* FeMo2S4 (space group C2/c): r2SCAN volumetric mass density 5.42 g/cm3, energy above the convex hull of competing phases 69 meV per atom, atomisation energy per atom 4.73 eV/atom
* L12 LaPd3 (space group Pm-3m): anisotropic Eliashberg theory in PBEsol critical temperature within the anisotropic Migdal–Eliashberg formalism 0.0 K